Simulation summary

| Formula | System | Functional | Remark | Result |
|---|---|---|---|---|
| restructured C54 TiSi2(001) with 11.5 O nm⁻² adsorbed on the initially bare surface | A = 1.57 nm² per surface cell | r2SCAN+rVV10 | a rebuilt layer, which a real surface needn't reach; from a provisional projection; r2SCAN+rVV10's magnetism here may be an artefact | mean ICOHP of the intact back bonds to Si before the modification (lifted surface Ti bonded to 4 O of the added atoms) -1.80 eV; mean ICOHP of the intact back bonds to Si after the modification (lifted surface Ti bonded to 4 O of the added atoms) -1.61 eV |
| rearranged bare (0001)-oriented beta-Si3N4 surface that has adsorbed 2.7 × 10¹⁴ HF molecules/cm² | A = 1.50 nm² per surface cell | r2SCAN+rVV10 | a rebuilt layer, which a real surface needn't reach; from a provisional projection | mean ICOHP of the intact back bonds to Si before the modification (surface N bonded to 1 H of the added atoms) -10.50 eV; mean ICOHP of the intact back bonds to Si after the modification (surface N bonded to 1 H of the added atoms) -8.37 eV |